Relaxed structures from a DFT study of Al(CH3)2Cl adsorbed on Al-terminated γ-TiAl(110) precovered with 6.6 I per nm²

They can include metastable forms and reference structures, such as a clean host or a free molecule. Learned potentials proposed many of the starting structures, and made any amorphous part.

A slab (Al48I9Ti36), relaxed in rev-vdW-DF2 with the first 48 atoms held:
93
Lattice="12.1905 0 0 -4.0635 11.2331 0 0 0 25" pbc="T T F"
Al 0 1.404 6
Al 4.064 1.404 6
Al 8.127 1.404 6
Al 0 4.212 6
Al 4.064 4.212 6
Al 8.127 4.212 6
Al 0 7.021 6
Al 4.064 7.021 6
Al 8.127 7.021 6
Al 0 9.829 6
Al 4.064 9.829 6
Al 8.127 9.829 6
Ti 2.032 0 7.404
Ti 6.095 0 7.404
Ti 10.159 0 7.404
Ti 2.032 2.808 7.404
Ti 6.095 2.808 7.404
Ti 10.159 2.808 7.404
Ti -2.032 5.617 7.404
Ti 2.032 5.617 7.404
Ti 6.095 5.617 7.404
Ti -2.032 8.425 7.404
Ti 2.032 8.425 7.404
Ti 6.095 8.425 7.404
Al 0 1.404 8.808
Al 4.064 1.404 8.808
Al 8.127 1.404 8.808
Al 0 4.212 8.808
Al 4.064 4.212 8.808
Al 8.127 4.212 8.808
Al 0 7.021 8.808
Al 4.064 7.021 8.808
Al 8.127 7.021 8.808
Al 0 9.829 8.808
Al 4.064 9.829 8.808
Al 8.127 9.829 8.808
Ti 2.032 0 10.212
Ti 6.095 0 10.212
Ti 10.159 0 10.212
Ti 2.032 2.808 10.212
Ti 6.095 2.808 10.212
Ti 10.159 2.808 10.212
Ti -2.032 5.617 10.212
Ti 2.032 5.617 10.212
Ti 6.095 5.617 10.212
Ti -2.032 8.425 10.212
Ti 2.032 8.425 10.212
Ti 6.095 8.425 10.212
Al 8.137 1.347 11.604
Al -0.001 1.441 11.566
Al 4.064 1.389 11.63
Al 4.063 4.229 11.631
Al 8.128 4.175 11.566
Al -0.011 4.269 11.604
Al 8.133 7.017 11.579
Al 8.122 9.832 11.579
Al 4.067 7.028 11.734
Al -0.013 7.065 11.693
Al -0.004 9.822 11.732
Al 4.076 9.784 11.694
Ti 10.159 2.807 12.89
Ti 1.93 0.041 12.952
Ti 6.153 2.701 12.972
Ti 1.973 2.917 12.971
Ti 6.2 5.575 12.953
Ti 10.079 5.632 12.99
Ti -2.151 8.431 13.037
Ti 6.217 8.418 13.039
Ti 6.177 11.216 12.991
Ti 1.977 5.696 13.086
Ti 2.082 11.154 13.085
Ti 2.03 8.425 13.215
Al 3.878 1.316 14.346
Al 4.248 4.305 14.345
Al 8.322 1.293 14.393
Al -0.054 1.418 14.358
Al 8.184 4.197 14.359
Al -0.194 4.319 14.394
Al 8.113 6.981 14.49
Al 8.145 9.867 14.491
Al 5.255 6.955 15.032
Al -1.188 9.895 15.03
Al -1.114 7.009 15.054
Al 5.185 9.84 15.057
I 2.45 6.682 15.653
I 1.614 10.168 15.654
I 0.011 2.838 16.679
I 4.065 2.812 16.66
I 8.121 2.773 16.677
I 6.929 6.638 17.142
I -2.862 10.207 17.141
I -0.923 6.678 17.59
I 4.988 10.165 17.593

A slab (Al48I9Ti36), relaxed in rev-vdW-DF2 with the first 48 atoms held:
93
Lattice="12.1905 0 0 -4.0635 11.2331 0 0 0 25" pbc="T T F"
Al 0 1.404 6
Al 4.064 1.404 6
Al 8.127 1.404 6
Al 0 4.212 6
Al 4.064 4.212 6
Al 8.127 4.212 6
Al 0 7.021 6
Al 4.064 7.021 6
Al 8.127 7.021 6
Al 0 9.829 6
Al 4.064 9.829 6
Al 8.127 9.829 6
Ti 2.032 0 7.404
Ti 6.095 0 7.404
Ti 10.159 0 7.404
Ti 2.032 2.808 7.404
Ti 6.095 2.808 7.404
Ti 10.159 2.808 7.404
Ti -2.032 5.617 7.404
Ti 2.032 5.617 7.404
Ti 6.095 5.617 7.404
Ti -2.032 8.425 7.404
Ti 2.032 8.425 7.404
Ti 6.095 8.425 7.404
Al 0 1.404 8.808
Al 4.064 1.404 8.808
Al 8.127 1.404 8.808
Al 0 4.212 8.808
Al 4.064 4.212 8.808
Al 8.127 4.212 8.808
Al 0 7.021 8.808
Al 4.064 7.021 8.808
Al 8.127 7.021 8.808
Al 0 9.829 8.808
Al 4.064 9.829 8.808
Al 8.127 9.829 8.808
Ti 2.032 0 10.212
Ti 6.095 0 10.212
Ti 10.159 0 10.212
Ti 2.032 2.808 10.212
Ti 6.095 2.808 10.212
Ti 10.159 2.808 10.212
Ti -2.032 5.617 10.212
Ti 2.032 5.617 10.212
Ti 6.095 5.617 10.212
Ti -2.032 8.425 10.212
Ti 2.032 8.425 10.212
Ti 6.095 8.425 10.212
Al 0.029 1.427 11.594
Al 4.055 1.355 11.616
Al 8.137 1.371 11.58
Al 4.059 4.208 11.599
Al 8.138 4.207 11.567
Al 0.025 4.266 11.6
Al -0.01 7.042 11.636
Al 8.112 7.015 11.591
Al 8.123 9.849 11.6
Al 4.063 7.032 11.665
Al -0.015 9.814 11.669
Al 4.064 9.819 11.661
Ti 10.191 0.051 12.917
Ti 6.15 2.698 12.904
Ti 10.182 2.905 12.906
Ti 6.125 5.56 12.912
Ti 2.054 2.826 12.965
Ti 6.114 8.435 12.968
Ti -2.301 8.418 13.129
Ti 2.117 5.708 13.169
Ti 10.02 5.686 13.151
Ti 2.096 11.135 13.172
Ti -2.165 11.182 13.229
Ti 2.358 8.438 13.524
Al 0.007 7.121 14.229
Al 4.104 1.381 14.346
Al 4.262 4.223 14.337
Al 0.012 4.284 14.307
Al -0.035 9.742 14.303
Al 8.326 1.384 14.357
Al -0.096 1.466 14.372
Al 8.026 4.166 14.365
Al 7.807 6.985 14.505
Al 7.909 9.864 14.505
Al 5.021 6.968 14.896
Al 5.107 9.886 14.948
I 2.534 6.569 15.976
I 2.601 10.283 15.963
I -1.872 6.7 16.116
I -1.513 10.621 16.38
I 8.255 2.767 16.738
I 4.23 2.881 16.697
I 0.122 2.997 16.706
I 6.525 6.488 17.132
I 6.71 10.375 17.119

A slab (Al48I9Ti36), relaxed in rev-vdW-DF2 with the first 48 atoms held:
93
Lattice="12.1905 0 0 -4.0635 11.2331 0 0 0 25" pbc="T T F"
Al 0 1.404 6
Al 4.064 1.404 6
Al 8.127 1.404 6
Al 0 4.212 6
Al 4.064 4.212 6
Al 8.127 4.212 6
Al 0 7.021 6
Al 4.064 7.021 6
Al 8.127 7.021 6
Al 0 9.829 6
Al 4.064 9.829 6
Al 8.127 9.829 6
Ti 2.032 0 7.404
Ti 6.095 0 7.404
Ti 10.159 0 7.404
Ti 2.032 2.808 7.404
Ti 6.095 2.808 7.404
Ti 10.159 2.808 7.404
Ti -2.032 5.617 7.404
Ti 2.032 5.617 7.404
Ti 6.095 5.617 7.404
Ti -2.032 8.425 7.404
Ti 2.032 8.425 7.404
Ti 6.095 8.425 7.404
Al 0 1.404 8.808
Al 4.064 1.404 8.808
Al 8.127 1.404 8.808
Al 0 4.212 8.808
Al 4.064 4.212 8.808
Al 8.127 4.212 8.808
Al 0 7.021 8.808
Al 4.064 7.021 8.808
Al 8.127 7.021 8.808
Al 0 9.829 8.808
Al 4.064 9.829 8.808
Al 8.127 9.829 8.808
Ti 2.032 0 10.212
Ti 6.095 0 10.212
Ti 10.159 0 10.212
Ti 2.032 2.808 10.212
Ti 6.095 2.808 10.212
Ti 10.159 2.808 10.212
Ti -2.032 5.617 10.212
Ti 2.032 5.617 10.212
Ti 6.095 5.617 10.212
Ti -2.032 8.425 10.212
Ti 2.032 8.425 10.212
Ti 6.095 8.425 10.212
Al 8.138 1.347 11.611
Al 0.013 1.431 11.579
Al 4.053 1.416 11.638
Al -0.009 4.242 11.592
Al 8.134 4.171 11.561
Al 8.149 7.021 11.569
Al -0.026 7.069 11.644
Al 8.143 9.828 11.575
Al 4.053 4.243 11.663
Al -0.01 9.84 11.696
Al 4.069 9.772 11.716
Al 4.061 7.02 11.785
Ti 10.186 2.792 12.895
Ti 10.084 5.606 12.923
Ti 1.97 0.035 12.995
Ti 6.171 2.739 12.993
Ti 1.926 2.916 13.009
Ti 6.271 5.582 12.97
Ti -2.113 8.444 13.03
Ti 6.261 8.411 13.048
Ti 2.042 11.205 13.015
Ti 6.173 11.203 12.97
Ti 1.86 5.707 13.118
Ti 1.934 8.428 13.242
Al 3.887 1.331 14.363
Al 8.377 1.29 14.402
Al -0.037 1.474 14.397
Al -0.15 4.216 14.422
Al 8.237 4.168 14.37
Al 4.23 4.402 14.356
Al 8.226 6.982 14.498
Al 8.159 9.867 14.456
Al -0.517 7.011 14.63
Al 5.431 6.958 15.109
Al -1.014 9.837 15.064
Al 5.226 9.822 15.082
I 1.896 10.241 15.521
I 2.598 6.74 15.627
I 3.885 2.872 16.638
I 8.124 2.671 16.72
I 0.008 0.47 16.85
I -0.695 5.35 16.903
I 7.271 6.694 17.147
I -1.078 9.376 17.615
I 4.803 9.794 17.642

A slab (Al49C2ClH6I9Ti36), relaxed in rev-vdW-DF2 with the first 48 atoms held:
103
Lattice="12.1905 0 0 -4.0635 11.2331 0 0 0 30" pbc="T T F"
Al 0 1.404 6
Al 4.064 1.404 6
Al 8.127 1.404 6
Al 0 4.212 6
Al 4.064 4.212 6
Al 8.127 4.212 6
Al 0 7.021 6
Al 4.064 7.021 6
Al 8.127 7.021 6
Al 0 9.829 6
Al 4.064 9.829 6
Al 8.127 9.829 6
Ti 2.032 0 7.404
Ti 6.095 0 7.404
Ti 10.159 0 7.404
Ti 2.032 2.808 7.404
Ti 6.095 2.808 7.404
Ti 10.159 2.808 7.404
Ti -2.032 5.617 7.404
Ti 2.032 5.617 7.404
Ti 6.095 5.617 7.404
Ti -2.032 8.425 7.404
Ti 2.032 8.425 7.404
Ti 6.095 8.425 7.404
Al 0 1.404 8.808
Al 4.064 1.404 8.808
Al 8.127 1.404 8.808
Al 0 4.212 8.808
Al 4.064 4.212 8.808
Al 8.127 4.212 8.808
Al 0 7.021 8.808
Al 4.064 7.021 8.808
Al 8.127 7.021 8.808
Al 0 9.829 8.808
Al 4.064 9.829 8.808
Al 8.127 9.829 8.808
Ti 2.032 0 10.212
Ti 6.095 0 10.212
Ti 10.159 0 10.212
Ti 2.032 2.808 10.212
Ti 6.095 2.808 10.212
Ti 10.159 2.808 10.212
Ti -2.032 5.617 10.212
Ti 2.032 5.617 10.212
Ti 6.095 5.617 10.212
Ti -2.032 8.425 10.212
Ti 2.032 8.425 10.212
Ti 6.095 8.425 10.212
Al 4.08 1.385 11.561
Al 8.128 1.391 11.626
Al 4.08 4.218 11.56
Al 8.115 4.247 11.64
Al 0.009 6.959 11.647
Al 4.07 7.043 11.576
Al 8.108 7.074 11.637
Al 0.003 9.784 11.623
Al 4.062 9.871 11.632
Al -0.02 1.379 11.693
Al 0.006 4.181 11.747
Al 8.115 9.856 11.755
Ti 6.029 2.813 12.906
Ti 6.059 0.027 12.956
Ti 2.235 2.767 13.022
Ti 10.019 2.803 13.046
Ti 2.142 5.598 12.985
Ti 6.068 5.692 12.964
Ti 10.084 5.672 13.043
Ti 2.055 8.384 12.979
Ti 5.951 8.473 13.04
Ti -1.892 11.232 13.017
Ti -1.974 8.349 13.056
Ti 10.09 0.045 13.335
Al 0.255 1.591 14.315
Al 7.876 1.457 14.441
Al 4.146 4.196 14.427
Al 4.02 7.036 14.42
Al 7.99 7.043 14.422
Al 0.271 6.919 14.492
Al 0.401 9.805 14.478
Al 3.813 9.866 14.484
Al 4.247 1.412 14.58
Al 7.458 4.243 14.696
Al 1.098 4.173 14.988
I 10.409 4.257 15.407
I -2.131 9.808 15.403
Al 6.175 8.951 15.588
I 11.064 0.457 16.318
I 4.271 5.546 16.804
I 7.49 2.863 17.017
I 4.219 0.892 17.18
Cl 1.222 3.589 17.269
I 0.129 7.316 17.321
I 7.741 7.55 17.288
I 4.034 9.559 17.26
H 10.117 4.409 18.543
Al 0.42 5.107 18.862
C -1.361 4.483 19.377
H 2.742 5.959 19.614
H 10.893 3.486 19.845
H -1.8 5.166 20.123
C 1.89 5.461 20.098
H 2.259 4.523 20.543
H 1.548 6.106 20.924

A slab (Al49C2ClH6I9Ti36), relaxed in rev-vdW-DF2 with the first 48 atoms held:
103
Lattice="12.1905 0 0 -4.0635 11.2331 0 0 0 30" pbc="T T F"
Al 0 1.404 6
Al 4.064 1.404 6
Al 8.127 1.404 6
Al 0 4.212 6
Al 4.064 4.212 6
Al 8.127 4.212 6
Al 0 7.021 6
Al 4.064 7.021 6
Al 8.127 7.021 6
Al 0 9.829 6
Al 4.064 9.829 6
Al 8.127 9.829 6
Ti 2.032 0 7.404
Ti 6.095 0 7.404
Ti 10.159 0 7.404
Ti 2.032 2.808 7.404
Ti 6.095 2.808 7.404
Ti 10.159 2.808 7.404
Ti -2.032 5.617 7.404
Ti 2.032 5.617 7.404
Ti 6.095 5.617 7.404
Ti -2.032 8.425 7.404
Ti 2.032 8.425 7.404
Ti 6.095 8.425 7.404
Al 0 1.404 8.808
Al 4.064 1.404 8.808
Al 8.127 1.404 8.808
Al 0 4.212 8.808
Al 4.064 4.212 8.808
Al 8.127 4.212 8.808
Al 0 7.021 8.808
Al 4.064 7.021 8.808
Al 8.127 7.021 8.808
Al 0 9.829 8.808
Al 4.064 9.829 8.808
Al 8.127 9.829 8.808
Ti 2.032 0 10.212
Ti 6.095 0 10.212
Ti 10.159 0 10.212
Ti 2.032 2.808 10.212
Ti 6.095 2.808 10.212
Ti 10.159 2.808 10.212
Ti -2.032 5.617 10.212
Ti 2.032 5.617 10.212
Ti 6.095 5.617 10.212
Ti -2.032 8.425 10.212
Ti 2.032 8.425 10.212
Ti 6.095 8.425 10.212
Al -0.002 1.44 11.569
Al 4.064 1.386 11.636
Al 8.139 1.351 11.599
Al 4.063 4.223 11.632
Al 8.126 4.179 11.566
Al -0.011 4.268 11.605
Al 8.13 7.019 11.579
Al 8.117 9.834 11.582
Al 4.07 7.024 11.723
Al -0.014 7.068 11.696
Al -0.002 9.823 11.74
Al 4.081 9.784 11.685
Ti 10.154 2.814 12.889
Ti 1.923 0.036 12.958
Ti 6.155 2.701 12.972
Ti 1.973 2.907 12.975
Ti 6.194 5.576 12.956
Ti 10.071 5.64 12.993
Ti -2.163 8.434 13.049
Ti 6.204 8.416 13.032
Ti 6.165 11.222 12.994
Ti 1.986 5.691 13.066
Ti 2.109 11.155 13.081
Ti 2.049 8.421 13.203
Al 3.886 1.294 14.352
Al 8.316 1.317 14.395
Al -0.063 1.418 14.361
Al 8.179 4.2 14.36
Al -0.201 4.33 14.389
Al 4.252 4.307 14.351
Al 8.1 6.986 14.509
Al 8.125 9.869 14.49
Al 5.223 6.949 15.031
Al 5.063 9.822 14.989
Al -1.136 7.012 15.071
Al -1.217 9.896 15.054
I 2.398 6.668 15.617
I 1.652 10.156 15.631
I 4.058 2.808 16.649
I 8.11 2.794 16.693
I 0.019 2.853 16.67
I 6.965 6.691 17.109
I -2.851 10.224 17.17
I -0.944 6.663 17.597
I 5.099 10.258 17.592
H 1.121 9.125 18.605
Cl 3.617 6.73 18.991
H 1.792 10.694 19.139
C 1.721 9.622 19.382
Al 3.483 8.797 19.637
H 1.15 9.543 20.323
H 5.744 8.886 20.877
C 4.734 9.279 21.061
H 4.812 10.369 21.198
H 4.387 8.854 22.018

A slab (Al49C2ClH6I9Ti36), relaxed in rev-vdW-DF2 with the first 48 atoms held:
103
Lattice="12.1905 0 0 -4.0635 11.2331 0 0 0 30" pbc="T T F"
Al 0 1.404 6
Al 4.064 1.404 6
Al 8.127 1.404 6
Al 0 4.212 6
Al 4.064 4.212 6
Al 8.127 4.212 6
Al 0 7.021 6
Al 4.064 7.021 6
Al 8.127 7.021 6
Al 0 9.829 6
Al 4.064 9.829 6
Al 8.127 9.829 6
Ti 2.032 0 7.404
Ti 6.095 0 7.404
Ti 10.159 0 7.404
Ti 2.032 2.808 7.404
Ti 6.095 2.808 7.404
Ti 10.159 2.808 7.404
Ti -2.032 5.617 7.404
Ti 2.032 5.617 7.404
Ti 6.095 5.617 7.404
Ti -2.032 8.425 7.404
Ti 2.032 8.425 7.404
Ti 6.095 8.425 7.404
Al 0 1.404 8.808
Al 4.064 1.404 8.808
Al 8.127 1.404 8.808
Al 0 4.212 8.808
Al 4.064 4.212 8.808
Al 8.127 4.212 8.808
Al 0 7.021 8.808
Al 4.064 7.021 8.808
Al 8.127 7.021 8.808
Al 0 9.829 8.808
Al 4.064 9.829 8.808
Al 8.127 9.829 8.808
Ti 2.032 0 10.212
Ti 6.095 0 10.212
Ti 10.159 0 10.212
Ti 2.032 2.808 10.212
Ti 6.095 2.808 10.212
Ti 10.159 2.808 10.212
Ti -2.032 5.617 10.212
Ti 2.032 5.617 10.212
Ti 6.095 5.617 10.212
Ti -2.032 8.425 10.212
Ti 2.032 8.425 10.212
Ti 6.095 8.425 10.212
Al 0 1.409 11.585
Al 4.056 1.401 11.582
Al 8.129 1.407 11.577
Al 0.004 4.208 11.643
Al 4.05 4.194 11.615
Al 8.126 4.228 11.641
Al 0.016 7.001 11.572
Al 4.05 7.032 11.61
Al 0.011 9.827 11.603
Al 4.058 9.829 11.616
Al 8.123 9.803 11.607
Al 8.116 7.033 11.723
Ti 6.053 5.56 12.985
Ti -1.938 8.431 13.02
Ti 2.028 2.849 13.144
Ti 6.079 2.803 13.083
Ti 10.15 2.863 13.135
Ti 2.09 5.593 13.101
Ti 10.152 5.602 13.064
Ti 2.013 8.425 13.08
Ti 6.07 8.492 13.131
Ti -2 11.177 13.088
Ti 1.989 11.177 13.103
Ti 6.09 11.202 13.095
Al 0.008 1.359 14.162
Al 4.046 1.393 14.174
Al 8.1 1.387 14.153
Al 0.017 6.983 14.163
Al 4.243 7.013 14.256
Al 8.201 9.716 14.263
Al 4.009 9.804 14.419
Al 4.152 4.248 14.603
Al -0.008 4.268 14.588
Al 7.998 4.301 14.559
Al -0.024 9.775 14.584
Al 6.904 6.79 15.135
I -2.452 7.069 15.505
I 6.085 1.315 15.943
I 10.142 1.547 15.917
I 2.153 7.073 15.875
I 1.992 1.426 15.973
Al 6.262 9.15 16.037
Cl 4.198 9.875 16.841
H 5.869 6.237 17.106
C 6.333 7.245 17.114
H 8.002 10.948 17.107
I 8.11 4.195 17.241
I -0.05 4.381 17.233
I 4.076 4.197 17.262
I -0.128 9.689 17.253
C 7.614 9.94 17.29
H 8.482 9.275 17.425
H 5.55 7.82 17.644
H 7.212 7.203 17.77
H 7.087 9.978 18.262

A slab (Al49C2ClH6I9Ti36), relaxed in rev-vdW-DF2 with the first 48 atoms held:
103
Lattice="12.1905 0 0 -4.0635 11.2331 0 0 0 30" pbc="T T F"
Al 0 1.404 6
Al 4.064 1.404 6
Al 8.127 1.404 6
Al 0 4.212 6
Al 4.064 4.212 6
Al 8.127 4.212 6
Al 0 7.021 6
Al 4.064 7.021 6
Al 8.127 7.021 6
Al 0 9.829 6
Al 4.064 9.829 6
Al 8.127 9.829 6
Ti 2.032 0 7.404
Ti 6.095 0 7.404
Ti 10.159 0 7.404
Ti 2.032 2.808 7.404
Ti 6.095 2.808 7.404
Ti 10.159 2.808 7.404
Ti -2.032 5.617 7.404
Ti 2.032 5.617 7.404
Ti 6.095 5.617 7.404
Ti -2.032 8.425 7.404
Ti 2.032 8.425 7.404
Ti 6.095 8.425 7.404
Al 0 1.404 8.808
Al 4.064 1.404 8.808
Al 8.127 1.404 8.808
Al 0 4.212 8.808
Al 4.064 4.212 8.808
Al 8.127 4.212 8.808
Al 0 7.021 8.808
Al 4.064 7.021 8.808
Al 8.127 7.021 8.808
Al 0 9.829 8.808
Al 4.064 9.829 8.808
Al 8.127 9.829 8.808
Ti 2.032 0 10.212
Ti 6.095 0 10.212
Ti 10.159 0 10.212
Ti 2.032 2.808 10.212
Ti 6.095 2.808 10.212
Ti 10.159 2.808 10.212
Ti -2.032 5.617 10.212
Ti 2.032 5.617 10.212
Ti 6.095 5.617 10.212
Ti -2.032 8.425 10.212
Ti 2.032 8.425 10.212
Ti 6.095 8.425 10.212
Al -0.011 1.334 11.62
Al 4.087 1.446 11.567
Al 8.107 1.403 11.616
Al -0.017 4.163 11.57
Al 8.147 4.232 11.627
Al 4.07 4.269 11.61
Al -0.005 7.017 11.579
Al 0.021 9.833 11.577
Al 4.059 7.041 11.714
Al 8.149 7.057 11.703
Al 4.032 9.799 11.671
Al 8.126 9.807 11.75
Ti 2.036 2.791 12.9
Ti 1.933 5.609 12.943
Ti 6.022 0.044 12.986
Ti 10.182 2.7 12.971
Ti 6.076 2.924 12.972
Ti -1.929 5.596 12.996
Ti 1.929 8.44 13.029
Ti -1.894 11.224 12.956
Ti 6.145 5.7 13.068
Ti -1.886 8.415 13.052
Ti 5.967 11.146 13.082
Ti 6.061 8.427 13.198
Al 0.179 1.211 14.345
Al 4.078 1.442 14.368
Al 7.977 1.367 14.382
Al 0.01 4.182 14.366
Al 3.858 4.341 14.354
Al 8.296 4.305 14.38
Al 0.041 6.982 14.488
Al 0.031 9.876 14.501
Al 3.128 9.861 14.941
Al 2.915 6.987 15.017
Al 9.297 6.978 15.073
Al -2.81 9.857 15.073
I 5.732 6.668 15.627
I 6.488 10.133 15.605
I -0.021 2.669 16.643
I 8.15 2.844 16.66
I 4.098 2.963 16.694
I 1.3 6.638 17.152
I -1.153 10.232 17.163
I 2.986 10.344 17.536
I 9.13 6.65 17.601
H 6.125 7.808 18.514
H 4.502 7.379 19.129
Cl 6.612 11.211 19.051
C 5.414 7.961 19.34
Al 5.024 9.856 19.644
H 5.878 7.524 20.241
H 7.618 0.366 20.86
C 3.847 10.554 21.043
H 2.929 9.956 21.151
H 4.371 10.53 22.013

A slab (Al49C2ClH6I9Ti36), relaxed in rev-vdW-DF2 with the first 48 atoms held:
103
Lattice="12.1905 0 0 -4.0635 11.2331 0 0 0 30" pbc="T T F"
Al 0 1.404 6
Al 4.064 1.404 6
Al 8.127 1.404 6
Al 0 4.212 6
Al 4.064 4.212 6
Al 8.127 4.212 6
Al 0 7.021 6
Al 4.064 7.021 6
Al 8.127 7.021 6
Al 0 9.829 6
Al 4.064 9.829 6
Al 8.127 9.829 6
Ti 2.032 0 7.404
Ti 6.095 0 7.404
Ti 10.159 0 7.404
Ti 2.032 2.808 7.404
Ti 6.095 2.808 7.404
Ti 10.159 2.808 7.404
Ti -2.032 5.617 7.404
Ti 2.032 5.617 7.404
Ti 6.095 5.617 7.404
Ti -2.032 8.425 7.404
Ti 2.032 8.425 7.404
Ti 6.095 8.425 7.404
Al 0 1.404 8.808
Al 4.064 1.404 8.808
Al 8.127 1.404 8.808
Al 0 4.212 8.808
Al 4.064 4.212 8.808
Al 8.127 4.212 8.808
Al 0 7.021 8.808
Al 4.064 7.021 8.808
Al 8.127 7.021 8.808
Al 0 9.829 8.808
Al 4.064 9.829 8.808
Al 8.127 9.829 8.808
Ti 2.032 0 10.212
Ti 6.095 0 10.212
Ti 10.159 0 10.212
Ti 2.032 2.808 10.212
Ti 6.095 2.808 10.212
Ti 10.159 2.808 10.212
Ti -2.032 5.617 10.212
Ti 2.032 5.617 10.212
Ti 6.095 5.617 10.212
Ti -2.032 8.425 10.212
Ti 2.032 8.425 10.212
Ti 6.095 8.425 10.212
Al -0.002 1.388 11.575
Al 4.059 1.407 11.569
Al 8.131 1.415 11.574
Al 0.002 4.216 11.612
Al 4.059 4.219 11.633
Al 8.128 4.218 11.634
Al -0.006 7.01 11.627
Al 4.07 7.007 11.621
Al 8.126 7.025 11.57
Al -0.005 9.841 11.61
Al 4.073 9.846 11.61
Al 8.126 9.816 11.65
Ti 2.036 8.505 12.958
Ti 6.104 0.013 13.096
Ti 2.012 2.816 13.07
Ti 6.083 2.874 13.126
Ti 10.186 2.851 13.105
Ti -2.029 5.615 13.089
Ti 2.027 5.554 13.124
Ti 6.096 5.612 13.108
Ti -1.969 8.426 13.118
Ti 6.032 8.428 13.113
Ti -2.008 11.159 13.128
Ti 6.07 11.18 13.127
Al 0.008 1.374 14.146
Al 4.056 1.419 14.139
Al 8.148 1.447 14.143
Al 8.131 7.044 14.13
Al 0.271 7.048 14.296
Al 3.807 7.053 14.273
Al -0.014 4.231 14.46
Al 4.062 4.233 14.57
Al 8.135 4.244 14.573
Al 0.119 9.784 14.594
Al 3.969 9.8 14.599
Al 8.12 9.776 14.581
I -1.889 6.953 15.826
I 5.963 6.991 15.823
I 2.049 1.274 15.93
I 6.121 1.358 15.898
I 10.192 1.42 15.932
Al 2.129 5.382 15.961
H 4.49 3.261 16.709
C 3.848 4.157 16.709
Cl 0.204 4.144 16.781
I 8.125 9.718 17.238
I 0.062 9.786 17.238
I 4.049 9.841 17.236
H 3.006 3.831 17.349
I 8.108 4.267 17.258
H 4.402 4.925 17.265
C 2.177 6.535 17.551
H 1.351 7.258 17.584
H 3.11 7.106 17.661
H 2.077 5.868 18.424

A slab (Al49C2ClH6I9Ti36), relaxed in rev-vdW-DF2 with the first 48 atoms held:
103
Lattice="12.1905 0 0 -4.0635 11.2331 0 0 0 30" pbc="T T F"
Al 0 1.404 6
Al 4.064 1.404 6
Al 8.127 1.404 6
Al 0 4.212 6
Al 4.064 4.212 6
Al 8.127 4.212 6
Al 0 7.021 6
Al 4.064 7.021 6
Al 8.127 7.021 6
Al 0 9.829 6
Al 4.064 9.829 6
Al 8.127 9.829 6
Ti 2.032 0 7.404
Ti 6.095 0 7.404
Ti 10.159 0 7.404
Ti 2.032 2.808 7.404
Ti 6.095 2.808 7.404
Ti 10.159 2.808 7.404
Ti -2.032 5.617 7.404
Ti 2.032 5.617 7.404
Ti 6.095 5.617 7.404
Ti -2.032 8.425 7.404
Ti 2.032 8.425 7.404
Ti 6.095 8.425 7.404
Al 0 1.404 8.808
Al 4.064 1.404 8.808
Al 8.127 1.404 8.808
Al 0 4.212 8.808
Al 4.064 4.212 8.808
Al 8.127 4.212 8.808
Al 0 7.021 8.808
Al 4.064 7.021 8.808
Al 8.127 7.021 8.808
Al 0 9.829 8.808
Al 4.064 9.829 8.808
Al 8.127 9.829 8.808
Ti 2.032 0 10.212
Ti 6.095 0 10.212
Ti 10.159 0 10.212
Ti 2.032 2.808 10.212
Ti 6.095 2.808 10.212
Ti 10.159 2.808 10.212
Ti -2.032 5.617 10.212
Ti 2.032 5.617 10.212
Ti 6.095 5.617 10.212
Ti -2.032 8.425 10.212
Ti 2.032 8.425 10.212
Ti 6.095 8.425 10.212
Al -0.011 1.333 11.62
Al 4.087 1.446 11.567
Al 8.107 1.404 11.616
Al -0.017 4.163 11.57
Al 8.147 4.233 11.627
Al 4.07 4.269 11.61
Al -0.005 7.017 11.579
Al 0.022 9.833 11.577
Al 4.059 7.04 11.713
Al 8.149 7.057 11.703
Al 4.031 9.799 11.67
Al 8.126 9.807 11.751
Ti 2.036 2.791 12.9
Ti 1.933 5.609 12.942
Ti 6.022 0.044 12.986
Ti 10.181 2.7 12.971
Ti 6.076 2.925 12.972
Ti -1.929 5.596 12.996
Ti 1.929 8.44 13.029
Ti -1.893 11.224 12.956
Ti 6.145 5.701 13.07
Ti -1.884 8.415 13.053
Ti 5.965 11.146 13.082
Ti 6.06 8.428 13.198
Al 0.179 1.209 14.344
Al 4.079 1.442 14.368
Al 7.977 1.368 14.383
Al 0.01 4.182 14.365
Al 3.858 4.341 14.354
Al 8.296 4.305 14.38
Al 0.041 6.982 14.489
Al 0.033 9.876 14.501
Al 3.134 9.861 14.937
Al 2.916 6.987 15.017
Al 9.298 6.979 15.074
Al -2.806 9.857 15.074
I 5.73 6.67 15.63
I 6.493 10.132 15.604
I -0.021 2.67 16.641
I 8.15 2.844 16.661
I 4.097 2.963 16.694
I 1.297 6.639 17.151
I -1.15 10.23 17.164
I 2.998 10.337 17.535
I 9.128 6.651 17.602
H 6.115 7.803 18.547
Cl 6.644 11.208 19.04
H 4.497 7.396 19.189
C 5.415 7.975 19.378
Al 5.04 9.879 19.651
H 5.887 7.553 20.282
H 7.649 0.428 20.822
C 3.866 10.618 21.03
H 2.942 10.032 21.149
H 4.386 10.612 22.003
